First-principles data

Within r²SCAN, Ca2FePdO6 (No. 14) (element: Fe) is found to have a site-to-site spread in ⁵⁷Fe isomer shift (δ_max − δ_min) of 0.00 mm/s and a ⁵⁷Fe quadrupole splitting of 0.18 mm/s.